Compound	Case	Functional	Remark	Quadrupole coupling constant C_Q of ¹¹⁵In [MHz]	Electric field gradient asymmetry parameter
amorphous In-Zn oxide (In:Zn = 5:1)	In atom (neighbours O at 2.09, 2.15, 2.15, 2.19, 2.20 and 2.22 Å; nearest metal In at 3.07 Å; 2.77 Å from the defect) at interstitial H (charge +1; as a hydroxyl; nearest metals In at 2.6 Å, In at 2.6 Å, In at 2.6 Å, In at 2.8 Å and Zn at 2.8 Å)	LAK on r2SCAN geometries	such values missed their lab check, which had only other elements; a learned potential made the glass; includes a lasting rearrangement of the glass	-125	0.61